First-principles data

Compound  System  Theory  Remark  Result
adsorbed SiH2I on the Ni-terminated (100) surface of δ-Ni2Si (axis convention b < a < c)  -  r2SCAN+rVV10//rev-vdW-DF2  the same calculation in rev-vdW-DF2 missed its lab check; a pose with a barely broken bond is lower; some starts fell apart, so it may be short-lived  energy of formation from SiH4(g), HI(g) and H2(g) -3.35 eV
substitutional chlorine impurity (Cl_O) in low-density (5.53 g cm⁻³) amorphous InGaZnO4  replacing O that was bonded to In at 2.14, 2.18, 2.25 and 2.26 Å, Fermi energy at the conduction band edge, with respect to ½Cl2 and ½O2  r2SCAN  a learned potential made the glass; not checked against measurements; one site in one model  defect formation energy, q = +1 0.67 eV
BF adsorbed on the Mo (321) facet  -  rev-vdW-DF2  this method missed its lab check  energy of formation from BH3(g), HF(g) and H2(g) -2.80 eV
CCHCCCH(C)O adsorbed on the Ru (10-15) facet  -  rev-vdW-DF2  this method missed its lab check  energy of formation from CH4(g), H2O(g) and H2(g) 6.64 eV
N_O in amorphous In-Ga-Zn-O (In:Ga:Zn = 4:2:3)  on a fourfold O site with Ga (1.89, 1.92 Å) and In (2.29, 2.30 Å) neighbors in the pristine host, Fermi energy at the conduction band edge, with respect to ½N2 and ½O2  DD-PBE0  a learned potential made the glass; not checked against measurements, and a related check on crystals missed; one site in one model  defect formation energy, q = +1 5.40 eV; defect formation energy, q = -1 3.21 eV
CNH2 adsorbed on the Rh(111) surface precovered with 4.0 × 10^14 C atoms/cm²  cell cross-section 1.01 nm^2  RPBE//rev-vdW-DF2  the same calculation in rev-vdW-DF2 missed its lab check on clean surfaces  energy of formation from CH4(g), NH3(g) and H2(g) 1.50 eV; weakening of adsorption relative to the clean surface (positive if weaker) 0.18 eV
F_O in amorphous In-Ga-Zn-O (In:Ga:Zn = 4:1:1)  O position with first-shell In at 2.11, 2.11, 2.11 Å in the undefected host, EF at the CB minimum, (1/2)F2 and (1/2)O2 as energy references  r2SCAN  a learned potential made the glass; not checked against measurements; one site in one model; may include the glass's own relaxation  defect formation energy, q = +1 -1.33 eV
CH3CH adsorbed on Ru/Si-terminated CsCl-type RuSi(110)  -  RPBE//rev-vdW-DF2  the same calculation in rev-vdW-DF2 missed its lab check  reaction energy of formation from gaseous CH4 and gaseous H2 2.68 eV